DFT results

AsBiFr4P4 (space group Fmm2) | r²SCAN+SOC (remark: doubtful: it includes the strain energy of another functional's geometry) | formation energy: -0.47 eV/atom
Al5As4P (space group I-4m2) | PBEsol+D3(BJ) | formation energy: -0.39 eV/atom
As3PTe6 (space group Pm) | rVV10 | formation energy: 0.04 eV/atom
N6Nb5Zr (space group P-6m2) | LDA (remark: doubtful: it includes the strain energy of another functional's geometry) | formation energy: -1.85 eV/atom
ScHBrI (space group R3m) | RPA@r²SCAN (remark: doubtful: it includes the strain energy of another functional's geometry) | formation energy: -1.38 eV/atom
B2O5SrZn (space group C2) | r2SCAN | formation energy: -2.61 eV/atom
Ag2PbTe4Zn (space group I-42m) | PBEsol | formation energy: -0.10 eV/atom
Ta6CN5 (space group R32) | r²SCAN+rVV10 | formation energy: -1.25 eV/atom
Ag2LiO6Sc3 (space group C2/m) | AM05 (remark: doubtful: it includes the strain energy of another functional's geometry) | formation energy: -2.58 eV/atom
HfNbSi4W2 (space group Pmm2) | MS1 (remark: doubtful: it includes the strain energy of another functional's geometry) | formation energy: -0.08 eV/atom
Ti5VC6 (space group P-3m1) | PBEsol | formation energy: -0.87 eV/atom
Ga4GeSTe6 (space group P-3m1) | r²SCAN+rVV10 | formation energy: -0.21 eV/atom
Ba4BrSbTe2 (space group I4/mmm) | vdW-DF-cx | formation energy: -1.87 eV/atom
CaGeO6Se (space group P312) | HSE06 | formation energy: -1.62 eV/atom
Hf2MnRu (space group Fm-3m) | r2SCAN | formation energy: -0.39 eV/atom
LiS2Y (space group R-3m) | RPA@r²SCAN (remark: doubtful: it includes the strain energy of another functional's geometry) | formation energy: -2.21 eV/atom
CSi11 (space group P-4m2) | PET-OMat-S (machine-learned potential) | formation energy: 0.13 eV/atom
L12 Au3Li | HSE06 | formation energy: -0.34 eV/atom
As2Ga3InN2 (space group R3m) | HSE06 | formation energy: 0.06 eV/atom
Ca2LiNTe (space group P4/mmm) | revTPSS | formation energy: -1.15 eV/atom
Ca2IrO3 (space group Immm) | r2SCAN | formation energy: -2.23 eV/atom
VWZr2 (space group R-3m) | r2SCAN | formation energy: 0.11 eV/atom
BiTeH (space group P-1) | LDA | formation energy: -0.03 eV/atom
AsSbSr4 (space group Cmcm) | PBEsol | formation energy: -0.87 eV/atom